Calculated properties

Formula; Space group; Case; Functional; Remark; Result
GaIn3Zn2Mg12; P-6; -; DFT (PBEsol); -; mean atomic volume 20.8 A^3/atom
vacancy-ordered double perovskite rubidium hexachlorozirconate; Fm-3m; (111)-oriented surface, 17.5 Å film; r2SCAN meta-GGA; -; ionization energy 7.24 eV
MoWO6; P4mm; -; r2SCAN meta-GGA; doubtful; hole effective mass (harmonic mean over directions) 1.599 mₑ
PdYAs2; P4/nmm; (100)-oriented surface, 12.0 Å film; r2SCAN meta-GGA; -; work function Φ 4.12 eV
Al2BaSe4; Cccm; -; DFT (PBEsol); doubtful: two programs disagree under PBEsol; hole effective mass (harmonic mean over directions) 0.813 mₑ
AlCoIrTa; P4mm; substitutional Hf on the Ta site (Hf_{Ta}), 1 in 8; HSE06 hybrid DFT; -; D(E) averaged from about 0.4 eV below to about 0.4 eV above E_F 0.411 states/eV per atom
Zr2PtGa3; P63/mmc; neutral Zr vacancy, 36-atom cell; r2SCAN meta-GGA; -; D(E) averaged from about 0.4 eV below to about 0.4 eV above E_F 0.658 states/eV per atom
Cd3ZnHf2Mg2; Fmmm; -; DFT (PBEsol); -; theoretical energy gap 0.00 eV